First-principles data

film of ScNiSb(100) on orthorhombic barium titanate (100) | r2SCAN+rVV10 with HSE06 band edges | Ev(ScNiSb) - Ev(BaTiO₃) 3.37 eV | Ec(ScNiSb) - Ec(BaTiO₃) 0.22 eV
TiS on ZnO(0001) | r2SCAN meta-GGA | interface energy -2.54 J/m^2
hafnium disulfide/GeBi₂Te₄ van der Waals heterostructure | r2SCAN+rVV10 | E_bind 14.05 meV Å⁻² | interlayer spacing 3.482 Å | interface dipole energy 0.14 eV
P-421m AgYTe2(101) on Fm-3m PbS(111) | r2SCAN+rVV10 with HSE06 band edges | Ev(AgYTe₂) - Ev(PbS) -0.85 eV